Au atom migration along the coincidence-matched Cu(111)/TiN(111) heterointerface with Ti-terminated TiN, 4:3 surface unit cells, twist angle 30°, in-plane strain in TiN of -2.4% and -2.4%
functional: PBEsol
remark: the same calculation in r2SCAN missed its lab check; an idealized interface; may depend on the cell's width
activation energy in the easiest direction minus the bulk value: -0.37 eV
Q_gb,min − Q_bulk + E_seg: -0.62 eV